Ag2Ga2TeS3 [C2], neutral Ag vacancy
functional: r2SCAN+rVV10 with the RPA's correction
Ag vacancy formation energy with RPA correction: 0.97 eV

Ag2GeSeS2 [Cmc2_1, #36], neutral v_Ag defect
functional: r2SCAN+rVV10 with the RPA's correction
Ag vacancy formation energy with RPA correction: 1.02 eV

Ag2SiS3 [Cmc2_1, #36], neutral v_Ag defect
functional: r2SCAN with the RPA's correction
Ag vacancy formation energy with RPA correction: 1.21 eV

B1 argentous fluoride, neutral v_Ag defect
functional: r2SCAN+rVV10 with the RPA's correction
Ag vacancy formation energy with RPA correction: 0.93 eV

chalcopyrite silver aluminum ditelluride, neutral v_Ag defect
functional: r2SCAN+rVV10 with the RPA's correction
Ag vacancy formation energy with RPA correction: 0.86 eV